Crystal	Case	Method	Remark	Segregation energy relative to a substitutional site in bulk Mo (negative = favorable segregation) [eV]
Mg at the [1$\bar{1}$0] Σ19 (116) symmetric tilt grain boundary in bcc Mo	Mo substitutional site, 1.1 Å off the boundary plane, 1 solute/0.61 nm²	DFT (r2SCAN)	this method missed its lab check	-0.15
bromine at the coincidence-lattice interface between the (001) faces of Mo and TiN	substituting on the most compressed Mo site, one solute atom per 0.79 nm², matched at 8:9 surface cells, rotated by 45°, TiN strained by -0.7% and -0.7%	DFT (r2SCAN)	not checked against measurements; an idealized interface, with no sites tried inside the TiN	-1.62